First-principles data

anatase TiO₂:Sc,W (2 Sc and 1 W at Ti sites, 8-formula-unit cell), lowest-energy configuration found, zero stress, space group Cm, ideal anatase axes with a ≤ b / r²SCAN+rVV10 (remark: this method missed its lab check; functionals disagree on whether it's polar; the cell is polar, so this may be a frozen ferroelectric's response) / soft-mode frequency along the a axis: 26 1/cm / frequency of the b-polarised soft phonon: 52 1/cm / soft phonon frequency for polarization along c: 315 1/cm / soft-mode fraction of the ionic dielectric tensor component ε_ion,aa: 0.81 / ratio of the soft-mode dielectric strength to the ionic permittivity along b: 0.34 / c-axis soft-mode contribution normalized to the c-axis ionic dielectric constant: 0.17
SrTiO₃ with the perovskite structure, (001) film clamped to the lattice of SrIrO3, space group Ima2, pseudocubic axes a ≤ b / GGA-PBEsol (remark: the same calculation in r2SCAN+rVV10 missed its lab check; the cell is polar, so this may be a frozen ferroelectric's response; r2SCAN+rVV10 missed a lab check of how strain shifts anatase's soft mode; omits the quantum motion that keeps real SrTiO3 non-polar) / soft-mode frequency along the a axis: 31 1/cm / frequency of the b-polarised soft phonon: 31 1/cm / soft phonon frequency for polarization along c: 46 1/cm / soft-mode fraction of the ionic dielectric tensor component ε_ion,aa: 0.44 / ratio of the soft-mode dielectric strength to the ionic permittivity along b: 0.44 / c-axis soft-mode contribution normalized to the c-axis ionic dielectric constant: 0.32
anatase TiO2 with 2 Sr for Ti and 2 O vacancies in 8 formula units, lowest arrangement found, stress-free, space group P-1, the ideal anatase cell's axes a ≤ b / GGA-PBEsol (remark: the same calculation in r2SCAN+rVV10 missed its lab check; the anatase cell is probably only metastable; the anatase cell is partly reconstructed) / soft-mode frequency along the a axis: 226 1/cm / frequency of the b-polarised soft phonon: 103 1/cm / soft phonon frequency for polarization along c: 226 1/cm / soft-mode fraction of the ionic dielectric tensor component ε_ion,aa: 0.12 / ratio of the soft-mode dielectric strength to the ionic permittivity along b: 0.10 / c-axis soft-mode contribution normalized to the c-axis ionic dielectric constant: 0.12
Hf-alloyed RP Sr₄Ti₃O₁₀ (1 Ti → Hf per 2 f.u.), SG C2/m, stress = 0, ideal RP axes a ≤ b / r²SCAN+rVV10 (remark: this method missed its lab check) / soft-mode frequency along the a axis: 79 1/cm / frequency of the b-polarised soft phonon: 80 1/cm / soft phonon frequency for polarization along c: 125 1/cm / soft-mode fraction of the ionic dielectric tensor component ε_ion,aa: 0.18 / ratio of the soft-mode dielectric strength to the ionic permittivity along b: 0.17 / c-axis soft-mode contribution normalized to the c-axis ionic dielectric constant: 0.11
perovskite SrTiO3 with 1 La for Sr and 1 Al for Ti in 4 formula units, lowest arrangement found, (001) film clamped to the lattice of SrVO3, space group P2, pseudocubic axes a ≤ b / LDA (remark: the same calculation in r2SCAN+rVV10 missed its lab check; for one orientation of the dopants; r2SCAN+rVV10 missed a lab check of how strain shifts anatase's soft mode; omits the quantum motion that keeps real SrTiO3 non-polar) / soft-mode frequency along the a axis: 101 1/cm / frequency of the b-polarised soft phonon: 65 1/cm / soft phonon frequency for polarization along c: 154 1/cm / soft-mode fraction of the ionic dielectric tensor component ε_ion,aa: 0.12 / ratio of the soft-mode dielectric strength to the ionic permittivity along b: 0.11 / c-axis soft-mode contribution normalized to the c-axis ionic dielectric constant: 0.11
SrTiO₃ with the perovskite structure, (111) film at +1% biaxial strain, space group Cc, pseudocubic axes a ≤ b ≤ c / r²SCAN+rVV10 (remark: this method missed its lab check; functionals disagree on how polar it is; the cell is polar, so this may be a frozen ferroelectric's response; r2SCAN+rVV10 missed a lab check of how strain shifts anatase's soft mode; omits the quantum motion that keeps real SrTiO3 non-polar) / soft-mode frequency along the a axis: 36 1/cm / frequency of the b-polarised soft phonon: 34 1/cm / soft phonon frequency for polarization along c: 34 1/cm / soft-mode fraction of the ionic dielectric tensor component ε_ion,aa: 0.21 / ratio of the soft-mode dielectric strength to the ionic permittivity along b: 0.41 / c-axis soft-mode contribution normalized to the c-axis ionic dielectric constant: 0.39
Ruddlesden-Popper Sr4Ti3O10 with 2 Al for Ti and 1 O vacancy in 2 formula units, lowest arrangement found, stress-free, space group Amm2, the ideal Ruddlesden-Popper cell's axes a ≤ b / GGA-PBEsol (remark: the same calculation in r2SCAN+rVV10 missed its lab check) / soft-mode frequency along the a axis: 151 1/cm / frequency of the b-polarised soft phonon: 151 1/cm / soft phonon frequency for polarization along c: 169 1/cm / soft-mode fraction of the ionic dielectric tensor component ε_ion,aa: 0.14 / ratio of the soft-mode dielectric strength to the ionic permittivity along b: 0.14 / c-axis soft-mode contribution normalized to the c-axis ionic dielectric constant: 0.32
perovskite-phase SrHfO₃ with Ga occupying 1 of the Hf sites and F occupying 1 of the O sites in 8 formula units, lowest-energy configuration found, zero stress, space group P1, pseudocubic axes with a ≤ b ≤ c / GGA-PBEsol (remark: the same calculation in r2SCAN+rVV10 missed its lab check) / soft-mode frequency along the a axis: 240 1/cm / frequency of the b-polarised soft phonon: 243 1/cm / soft phonon frequency for polarization along c: 184 1/cm / soft-mode fraction of the ionic dielectric tensor component ε_ion,aa: 0.10 / ratio of the soft-mode dielectric strength to the ionic permittivity along b: 0.15 / c-axis soft-mode contribution normalized to the c-axis ionic dielectric constant: 0.18
8-formula-unit perovskite SrTiO₃ cell containing 1 Al and 1 Ta in place of Ti atoms, most stable of the arrangements considered, mechanically free, symmetry Pm, pseudocubic a, b, c from shortest to longest / GGA-PBEsol (remark: the same calculation in r2SCAN+rVV10 missed its lab check; the cell is polar, so this may be a frozen ferroelectric's response; omits the quantum motion that keeps real SrTiO3 non-polar) / soft-mode frequency along the a axis: 98 1/cm / frequency of the b-polarised soft phonon: 126 1/cm / soft phonon frequency for polarization along c: 63 1/cm / soft-mode fraction of the ionic dielectric tensor component ε_ion,aa: 0.12 / ratio of the soft-mode dielectric strength to the ionic permittivity along b: 0.13 / c-axis soft-mode contribution normalized to the c-axis ionic dielectric constant: 0.86
Ge-doped anatase TiO₂ (1 Ge replacing Ti per 8 f.u.), P4̄2m symmetry, no external stress, undistorted anatase cell axes, a ≤ b / LDA (remark: the same calculation in r2SCAN+rVV10 missed its lab check) / soft-mode frequency along the a axis: 258 1/cm / frequency of the b-polarised soft phonon: 258 1/cm / soft phonon frequency for polarization along c: 353 1/cm / soft-mode fraction of the ionic dielectric tensor component ε_ion,aa: 0.43 / ratio of the soft-mode dielectric strength to the ionic permittivity along b: 0.43 / c-axis soft-mode contribution normalized to the c-axis ionic dielectric constant: 0.51
rutile TiO₂ codoped with 1 Al_Ti and 1 Ta_Ti per 8 f.u., SnO₂-clamped (110) epitaxial film, most stable arrangement identified, space group Cm, ideal rutile axis convention with a ≤ b / LDA (remark: the same calculation in r2SCAN+rVV10 missed its lab check; functionals give different space groups; for one orientation of the dopants; the cell is polar, so this may be a frozen ferroelectric's response; r2SCAN+rVV10 missed a lab check of how strain shifts anatase's soft mode; undoped rutile TiO2 comes out much too soft) / soft-mode frequency along the a axis: 49 1/cm / frequency of the b-polarised soft phonon: 49 1/cm / soft phonon frequency for polarization along c: 132 1/cm / soft-mode fraction of the ionic dielectric tensor component ε_ion,aa: 0.15 / ratio of the soft-mode dielectric strength to the ionic permittivity along b: 0.15 / c-axis soft-mode contribution normalized to the c-axis ionic dielectric constant: 0.45
RP-type layered perovskite Ca₃Hf₂O₇, (001) film at +2% biaxial strain, space group Cmc21, the ideal Ruddlesden-Popper cell's axes a ≤ b / r²SCAN+rVV10 (remark: this method missed its lab check; r2SCAN+rVV10 missed a lab check of how strain shifts anatase's soft mode) / soft-mode frequency along the a axis: 210 1/cm / frequency of the b-polarised soft phonon: 210 1/cm / soft phonon frequency for polarization along c: 128 1/cm / soft-mode fraction of the ionic dielectric tensor component ε_ion,aa: 0.20 / ratio of the soft-mode dielectric strength to the ionic permittivity along b: 0.20 / c-axis soft-mode contribution normalized to the c-axis ionic dielectric constant: 0.12
anatase TiO₂:Mg,Sb (1 Mg and 2 Sb at Ti sites, 8-formula-unit cell), space group P2, fully optimized lattice, most stable atomic arrangement found, axes referred to ideal anatase with a ≤ b / GGA-PBEsol (remark: the same calculation in r2SCAN+rVV10 missed its lab check) / soft-mode frequency along the a axis: 116 1/cm / frequency of the b-polarised soft phonon: 116 1/cm / soft phonon frequency for polarization along c: 302 1/cm / soft-mode fraction of the ionic dielectric tensor component ε_ion,aa: 0.19 / ratio of the soft-mode dielectric strength to the ionic permittivity along b: 0.19 / c-axis soft-mode contribution normalized to the c-axis ionic dielectric constant: 0.16
B1 MgO with 1 substitutional Be on the Mg sublattice per 16-formula-unit supercell, (111) film clamped to the lattice of NbN, space group Cm, pseudocubic axes a ≤ b ≤ c / GGA-PBEsol (remark: the same calculation in r2SCAN+rVV10 missed its lab check; r2SCAN+rVV10 missed a lab check of how strain shifts anatase's soft mode) / soft-mode frequency along the a axis: 317 1/cm / frequency of the b-polarised soft phonon: 317 1/cm / soft phonon frequency for polarization along c: 317 1/cm / soft-mode fraction of the ionic dielectric tensor component ε_ion,aa: 0.13 / ratio of the soft-mode dielectric strength to the ionic permittivity along b: 0.14 / c-axis soft-mode contribution normalized to the c-axis ionic dielectric constant: 0.14
coherent, periodic multilayer of rock-salt-type MgO and BeO with layers parallel to (111), period of 3 + 1 cation planes, relaxed to zero stress, C2/m, pseudocubic frame with a ≤ b ≤ c / r²SCAN+rVV10 (remark: this method missed its lab check; the rock-salt cell is probably only metastable) / soft-mode frequency along the a axis: 403 1/cm / frequency of the b-polarised soft phonon: 186 1/cm / soft phonon frequency for polarization along c: 186 1/cm / soft-mode fraction of the ionic dielectric tensor component ε_ion,aa: 0.10 / ratio of the soft-mode dielectric strength to the ionic permittivity along b: 0.12 / c-axis soft-mode contribution normalized to the c-axis ionic dielectric constant: 0.12
rutile TiO₂ with 1 Ti replaced by Al and 1 by V in a supercell of 16 formula units, lowest-energy arrangement identified, zero stress, space group Cm (No. 8), axes of the ideal rutile cell with a ≤ b / r²SCAN+rVV10 (remark: this method missed its lab check; the cell is polar, so this may be a frozen ferroelectric's response; undoped rutile TiO2 comes out much too soft) / soft-mode frequency along the a axis: 85 1/cm / frequency of the b-polarised soft phonon: 85 1/cm / soft phonon frequency for polarization along c: 84 1/cm / soft-mode fraction of the ionic dielectric tensor component ε_ion,aa: 0.37 / ratio of the soft-mode dielectric strength to the ionic permittivity along b: 0.37 / c-axis soft-mode contribution normalized to the c-axis ionic dielectric constant: 0.26
Zr-doped anatase TiO₂ (5 Zr replacing Ti per 8 f.u.), one SQS realization, zero-stress geometry, s.g. P2, axes in the parent anatase setting with a ≤ b / r²SCAN+rVV10 (remark: this method missed its lab check) / soft-mode frequency along the a axis: 256 1/cm / frequency of the b-polarised soft phonon: 256 1/cm / soft phonon frequency for polarization along c: 307 1/cm / soft-mode fraction of the ionic dielectric tensor component ε_ion,aa: 0.24 / ratio of the soft-mode dielectric strength to the ionic permittivity along b: 0.24 / c-axis soft-mode contribution normalized to the c-axis ionic dielectric constant: 0.42
B1 MgO with 2 substitutional Be on the Mg sublattice per 16-formula-unit supercell, one quasi-random atomic arrangement, (111) film strained -1% along both in-plane directions, symmetry P1, pseudo-cubic axes a, b, c from shortest to longest / GGA-PBEsol (remark: the same calculation in r2SCAN+rVV10 missed its lab check; r2SCAN+rVV10 missed a lab check of how strain shifts anatase's soft mode) / soft-mode frequency along the a axis: 455 1/cm / frequency of the b-polarised soft phonon: 454 1/cm / soft phonon frequency for polarization along c: 381 1/cm / soft-mode fraction of the ionic dielectric tensor component ε_ion,aa: 0.18 / ratio of the soft-mode dielectric strength to the ionic permittivity along b: 0.21 / c-axis soft-mode contribution normalized to the c-axis ionic dielectric constant: 0.16
rutile TiO2 with 2 Sc for Ti and 1 O vacancy in 16 formula units, lowest arrangement found, stress-free, space group P1, the ideal rutile cell's axes a ≤ b / GGA-PBEsol (remark: the same calculation in r2SCAN+rVV10 missed its lab check; the rutile cell can't hold a distortion that may lower it; the cell is polar, so this may be a frozen ferroelectric's response; undoped rutile TiO2 comes out much too soft) / soft-mode frequency along the a axis: 117 1/cm / frequency of the b-polarised soft phonon: 117 1/cm / soft phonon frequency for polarization along c: 41 1/cm / soft-mode fraction of the ionic dielectric tensor component ε_ion,aa: 0.11 / ratio of the soft-mode dielectric strength to the ionic permittivity along b: 0.11 / c-axis soft-mode contribution normalized to the c-axis ionic dielectric constant: 0.74
Ce-substituted rutile TiO₂ (3 Ce_Ti per 8-f.u. cell), disorder modeled by one unstressed quasirandom cell, C2 space group, ideal rutile frame with b ≥ a / GGA-PBEsol (remark: the same calculation in r2SCAN+rVV10 missed its lab check; the cell is polar, so this may be a frozen ferroelectric's response; undoped rutile TiO2 comes out much too soft) / soft-mode frequency along the a axis: 50 1/cm / frequency of the b-polarised soft phonon: 50 1/cm / soft phonon frequency for polarization along c: 104 1/cm / soft-mode fraction of the ionic dielectric tensor component ε_ion,aa: 0.11 / ratio of the soft-mode dielectric strength to the ionic permittivity along b: 0.11 / c-axis soft-mode contribution normalized to the c-axis ionic dielectric constant: 0.27
Ti-substituted CaTiO₃ perovskite (1 Ti replacing Ca, 1 Ca vacancy, 8-f.u. cell), lowest arrangement found, stress-free, space group Pmm2, pseudocubic axes a ≤ b ≤ c / LDA (remark: the same calculation in r2SCAN+rVV10 missed its lab check; the cell is polar, so this may be a frozen ferroelectric's response) / soft-mode frequency along the a axis: 37 1/cm / frequency of the b-polarised soft phonon: 81 1/cm / soft phonon frequency for polarization along c: 191 1/cm / soft-mode fraction of the ionic dielectric tensor component ε_ion,aa: 0.71 / ratio of the soft-mode dielectric strength to the ionic permittivity along b: 0.12 / c-axis soft-mode contribution normalized to the c-axis ionic dielectric constant: 0.12
rutile TiO₂ codoped with 1 Ga_Ti and 1 Ta_Ti per 16 f.u., lowest arrangement found, stress-free, space group Fmmm, the ideal rutile cell's axes a ≤ b / LDA (remark: the same calculation in r2SCAN+rVV10 missed its lab check; undoped rutile TiO2 comes out much too soft) / soft-mode frequency along the a axis: 64 1/cm / frequency of the b-polarised soft phonon: 64 1/cm / soft phonon frequency for polarization along c: 75 1/cm / soft-mode fraction of the ionic dielectric tensor component ε_ion,aa: 0.21 / ratio of the soft-mode dielectric strength to the ionic permittivity along b: 0.21 / c-axis soft-mode contribution normalized to the c-axis ionic dielectric constant: 0.25
Ruddlesden-Popper Sr₃Ti₂O₇ supercell (2 f.u.) containing 2 La on the Sr sublattice and 2 Sc on the Ti sublattice, lowest arrangement found, stress-free, space group P-1, the ideal Ruddlesden-Popper cell's axes a ≤ b / LDA (remark: the same calculation in r2SCAN+rVV10 missed its lab check) / soft-mode frequency along the a axis: 127 1/cm / frequency of the b-polarised soft phonon: 127 1/cm / soft phonon frequency for polarization along c: 147 1/cm / soft-mode fraction of the ionic dielectric tensor component ε_ion,aa: 0.34 / ratio of the soft-mode dielectric strength to the ionic permittivity along b: 0.25 / c-axis soft-mode contribution normalized to the c-axis ionic dielectric constant: 0.11
NaTaO₃ with the perovskite structure, (001) film at -3% biaxial strain, space group Pna21, pseudocubic axes a ≤ b / LDA (remark: the same calculation in r2SCAN+rVV10 missed its lab check; the cell is polar, so this may be a frozen ferroelectric's response; r2SCAN+rVV10 missed a lab check of how strain shifts anatase's soft mode; the soft mode is very sensitive to the pseudopotentials) / soft-mode frequency along the a axis: 99 1/cm / frequency of the b-polarised soft phonon: 99 1/cm / soft phonon frequency for polarization along c: 64 1/cm / soft-mode fraction of the ionic dielectric tensor component ε_ion,aa: 0.25 / ratio of the soft-mode dielectric strength to the ionic permittivity along b: 0.25 / c-axis soft-mode contribution normalized to the c-axis ionic dielectric constant: 0.66
rutile TiO2 with 1 Al for Ti and 1 F for O in 8 formula units, lowest arrangement found, stress-free, space group Cm, the ideal rutile cell's axes a ≤ b / LDA (remark: the same calculation in r2SCAN+rVV10 missed its lab check; undoped rutile TiO2 comes out much too soft) / soft-mode frequency along the a axis: 67 1/cm / frequency of the b-polarised soft phonon: 67 1/cm / soft phonon frequency for polarization along c: 122 1/cm / soft-mode fraction of the ionic dielectric tensor component ε_ion,aa: 0.18 / ratio of the soft-mode dielectric strength to the ionic permittivity along b: 0.18 / c-axis soft-mode contribution normalized to the c-axis ionic dielectric constant: 0.62
RP-type layered perovskite Sr₃Ti₂O₇, (001) film at +2% biaxial strain, space group Cmc21, the ideal Ruddlesden-Popper cell's axes a ≤ b / LDA (remark: the same calculation in r2SCAN+rVV10 missed its lab check; functionals give different space groups; the cell is polar, so this may be a frozen ferroelectric's response; r2SCAN+rVV10 missed a lab check of how strain shifts anatase's soft mode) / soft-mode frequency along the a axis: 89 1/cm / frequency of the b-polarised soft phonon: 89 1/cm / soft phonon frequency for polarization along c: 201 1/cm / soft-mode fraction of the ionic dielectric tensor component ε_ion,aa: 0.25 / ratio of the soft-mode dielectric strength to the ionic permittivity along b: 0.25 / c-axis soft-mode contribution normalized to the c-axis ionic dielectric constant: 0.27
SrTiO₃ with the perovskite structure, (110) film clamped to the lattice of SrVO3, space group Imma, pseudocubic axes a ≤ b / LDA (remark: the same calculation in r2SCAN+rVV10 missed its lab check; functionals disagree on whether it's polar; r2SCAN+rVV10 missed a lab check of how strain shifts anatase's soft mode; omits the quantum motion that keeps real SrTiO3 non-polar) / soft-mode frequency along the a axis: 77 1/cm / frequency of the b-polarised soft phonon: 77 1/cm / soft phonon frequency for polarization along c: 154 1/cm / soft-mode fraction of the ionic dielectric tensor component ε_ion,aa: 0.13 / ratio of the soft-mode dielectric strength to the ionic permittivity along b: 0.86 / c-axis soft-mode contribution normalized to the c-axis ionic dielectric constant: 0.76
Ruddlesden-Popper Sr4Ti3O10, stress-free, space group Cmce, the ideal Ruddlesden-Popper cell's axes a ≤ b / GGA-PBEsol (remark: the same calculation in r2SCAN+rVV10 missed its lab check; the soft mode is very sensitive to the pseudopotentials) / soft-mode frequency along the a axis: 41 1/cm / frequency of the b-polarised soft phonon: 41 1/cm / soft phonon frequency for polarization along c: 175 1/cm / soft-mode fraction of the ionic dielectric tensor component ε_ion,aa: 0.48 / ratio of the soft-mode dielectric strength to the ionic permittivity along b: 0.48 / c-axis soft-mode contribution normalized to the c-axis ionic dielectric constant: 0.32
La/Na co-substituted Sr₃Ti₂O₇ (Ruddlesden-Popper phase, 2 La and 2 Na replacing Sr in 2 f.u.), lowest arrangement found, stress-free, space group Cc, the ideal Ruddlesden-Popper cell's axes a ≤ b / GGA-PBEsol (remark: the same calculation in r2SCAN+rVV10 missed its lab check; the cell is polar, so this may be a frozen ferroelectric's response) / soft-mode frequency along the a axis: 85 1/cm / frequency of the b-polarised soft phonon: 85 1/cm / soft phonon frequency for polarization along c: 160 1/cm / soft-mode fraction of the ionic dielectric tensor component ε_ion,aa: 0.10 / ratio of the soft-mode dielectric strength to the ionic permittivity along b: 0.10 / c-axis soft-mode contribution normalized to the c-axis ionic dielectric constant: 0.11
Al-substituted rutile TiO₂ (8-f.u. supercell, 2 Al_Ti, 1 oxygen vacancy), lowest arrangement found, (100) film at 0% biaxial strain, space group Cm, the ideal rutile cell's axes / LDA (remark: the same calculation in r2SCAN+rVV10 missed its lab check; r2SCAN+rVV10 missed a lab check of how strain shifts anatase's soft mode; undoped rutile TiO2 comes out much too soft) / soft-mode frequency along the a axis: 272 1/cm / frequency of the b-polarised soft phonon: 272 1/cm / soft phonon frequency for polarization along c: 126 1/cm / soft-mode fraction of the ionic dielectric tensor component ε_ion,aa: 0.11 / ratio of the soft-mode dielectric strength to the ionic permittivity along b: 0.11 / c-axis soft-mode contribution normalized to the c-axis ionic dielectric constant: 0.13
coherent, periodic multilayer of rock-salt-type MgO and BeO with layers parallel to (111), period of 5 + 1 cation planes, relaxed to zero stress, C2/m, pseudocubic frame with a ≤ b ≤ c / LDA (remark: the same calculation in r2SCAN+rVV10 missed its lab check) / soft-mode frequency along the a axis: 414 1/cm / frequency of the b-polarised soft phonon: 414 1/cm / soft phonon frequency for polarization along c: 264 1/cm / soft-mode fraction of the ionic dielectric tensor component ε_ion,aa: 0.13 / ratio of the soft-mode dielectric strength to the ionic permittivity along b: 0.20 / c-axis soft-mode contribution normalized to the c-axis ionic dielectric constant: 0.13
a (001) superlattice of perovskite SrTiO3 and SrHfO3, 1 and 1 cation planes in turn, stress-free, space group Pc, pseudocubic axes a ≤ b / r²SCAN+rVV10 (remark: this method missed its lab check; the cell is polar, so this may be a frozen ferroelectric's response; its symmetry isn't settled; omits the quantum motion that keeps real SrTiO3 non-polar) / soft-mode frequency along the a axis: 22 1/cm / frequency of the b-polarised soft phonon: 22 1/cm / soft phonon frequency for polarization along c: 195 1/cm / soft-mode fraction of the ionic dielectric tensor component ε_ion,aa: 0.13 / ratio of the soft-mode dielectric strength to the ionic permittivity along b: 0.13 / c-axis soft-mode contribution normalized to the c-axis ionic dielectric constant: 0.66